[DFT (PBEsol)] tetragonal Al₂InP₂As in I4̄m2: compression modulus = 75 GPa
[DFT (PBEsol)] tetragonal TiHf₃CN₃ in I4mm: compression modulus = 271 GPa
[DFT (PBEsol)] cubic YMg₂Sr in Fm3̄m: compression modulus = 31 GPa
[MACE-MPA-0 (machine-learned potential)] tetragonal TaScSr₂O₆ in P4/mmm: compression modulus = 150 GPa
[DFT (PBEsol)] orthorhombic V₂NbTa₂ in Amm2: compression modulus = 196 GPa
[DFT (PBEsol)] orthorhombic AuLi₄NI₂ in Immm: compression modulus = 32 GPa
[HISS] orthorhombic NbTiSi₄C₆ in Pmm2: compression modulus = 226 GPa
[SevenNet-0 (machine-learned potential)] trigonal Au₂LaCaAs₂ in P3̄m1: compression modulus = 70 GPa
[DFT-LDA] trigonal RhLiAg₂H₆ in P3̄m1: compression modulus = 46 GPa
[DFT (PBEsol)] orthorhombic Fe₂BC in Amm2: compression modulus = 314 GPa
[PET-MAD-S 1.6 (machine-learned potential)] orthorhombic InAl₂Ca₂ in Immm: compression modulus = 43 GPa
[r2SCAN meta-GGA] orthorhombic SnCdPAs in I2₁2₁2₁: compression modulus = 60 GPa
[DFT (PBEsol)] orthorhombic CdTi₂N in Cmcm: compression modulus = 142 GPa
[DFT-LDA] tetragonal GaLi₂NaI₄ in I4/mmm: compression modulus = 24 GPa
[PET-OMat-S (machine-learned potential)] trigonal LaBaSi₂Ge₂ in P3̄m1: compression modulus = 52 GPa
[SevenNet-l3i5 (machine-learned potential)] orthorhombic IrLi₃O₄ in Cmmm (remark: not the ground state): compression modulus = 102 GPa